First-principles data

Calculations on the (10-10) surface of VIr3 (P63/mmc) (9.4 Å film) with HSE12s yield a workfunction of 5.20 eV. Calculations on neutral antisite Hf on the Co sublattice (Hf_Co) in Co2HfCSi (Cmcm) (30-atom cell, from the pure elements) with r2SCAN yield a ΔE_f of 1.90 eV.